Calculated properties

According to HISS, a defect pair of a N monovacancy and antisite Si on the N sublattice in β-N$_{4}$Si$_{3}$ (3-fold Si-coordinated N site (mean distance 1.73 Å) and 3-fold Si-coordinated N site (mean distance 1.74 Å), total magnetic moment 1 μB for q = +1 and 0 μB for q = 0, metastable configuration for q = +1) has a total mass-weighted distortion ΔQ (+1/0) of 1.79 amu^½ Å and a maximum ionic displacement between the +1 and 0 charge states of 0.17 Å.